{"compound": "Ga4In4As7Sb", "space_group": "Pm, No. 6", "system": "lead atom occupying an indium lattice site (site 4 of 4), on 1 of 8 sublattice sites", "method": "DFT (r2SCAN)", "substitution energy [eV]": 1.37}
{"compound": "Al5CuNi6", "space_group": "C2/m, No. 12", "system": "rhodium atom occupying a nickel lattice site (next to 7 Al, 1 Cu and 6 Ni), on 1 of 12 sublattice sites", "method": "r2SCAN+rVV10", "substitution energy [eV]": -0.66}
{"compound": "Cd4BeTe5", "space_group": "I-4, No. 82", "system": "zinc atom occupying a cadmium lattice site, on 1 of 12 sublattice sites", "method": "hybrid DFT (HSE06)", "remark": "doubtful: it includes the strain energy of another functional's geometry", "substitution energy [eV]": 0.00}
{"compound": "γ-Ta2Ba4O9", "space_group": "P63/m, No. 176", "system": "rhenium atom occupying a tantalum lattice site, on 1 of 4 sublattice sites", "method": "DFT (r2SCAN)", "remark": "doubtful", "substitution energy [eV]": 5.83}
{"compound": "C11b PdTi2", "system": "silver atom occupying a titanium lattice site, on 1 of 18 sublattice sites", "method": "N12", "remark": "doubtful: it includes the strain energy of another functional's geometry", "substitution energy [eV]": 1.11}
{"compound": "ZnCuHf", "space_group": "P31m, No. 157", "system": "magnesium atom occupying a zinc lattice site, on 1 of 9 sublattice sites", "method": "PET-MAD-S 1.6 (machine-learned potential)", "remark": "doubtful: it relaxed to a cell whose proportions differ from the given one's by over 8%", "substitution energy [eV]": 0.80}
{"compound": "Tl2CaO4", "space_group": "Cmcm, No. 63", "system": "lead atom occupying a thallium lattice site, on 1 of 12 sublattice sites", "method": "optB86b-vdW", "remark": "doubtful: it includes the strain energy of another functional's geometry", "substitution energy [eV]": -0.70}
{"compound": "BaLaTe2", "space_group": "P4/mmm", "system": "Se substituting for Te (next to 4 Ba and 2 La), 1 in 16", "method": "DFT (r2SCAN)", "substitution energy [eV]": -0.60}
{"compound": "In6P2As3Sb", "space_group": "P-4m2", "system": "Te substituting for Sb, 1 in 4", "method": "BEEF-vdW", "remark": "doubtful: it includes the strain energy of another functional's geometry", "substitution energy [eV]": -0.19}
{"compound": "RbK2I3", "space_group": "Immm", "system": "Cs substituting for K, 1 in 10", "method": "DFT (r2SCAN)", "substitution energy [eV]": -0.07}
{"compound": "SnZnAsSb", "space_group": "Cc, No. 9", "system": "mercury atom occupying a zinc lattice site, on 1 of 8 sublattice sites", "method": "DFT (LDA)", "remark": "doubtful: it includes the strain energy of another functional's geometry", "substitution energy [eV]": 0.52}
{"compound": "magnesium orthosilicate", "space_group": "P-3m1, No. 164", "system": "copper atom occupying a magnesium lattice site (site 2 of 2), on 1 of 12 sublattice sites", "method": "hybrid DFT (HSE06)", "substitution energy [eV]": 4.74}
{"compound": "Zr2Hf3Ge3", "space_group": "P63/mcm, No. 193", "system": "arsenic atom occupying a germanium lattice site, on 1 of 12 sublattice sites", "method": "DFT (r2SCAN)", "substitution energy [eV]": -0.50}
{"compound": "γ-Nb4N3", "system": "cobalt atom occupying a niobium lattice site (5-fold site), on 1 of 20 sublattice sites", "method": "DFT-PBEsol", "substitution energy [eV]": 2.78}
{"compound": "CdNi4Sc", "space_group": "F-43m, No. 216", "system": "cobalt atom occupying a nickel lattice site, on 1 of 16 sublattice sites", "method": "SOGGA", "substitution energy [eV]": 0.52}
{"compound": "Ru6NiAl7", "space_group": "R-3", "system": "Ge substituting for Al (next to 1 Ni and 7 Ru), 1 in 14", "method": "optB88-vdW", "remark": "doubtful: it includes the strain energy of another functional's geometry", "substitution energy [eV]": 0.94}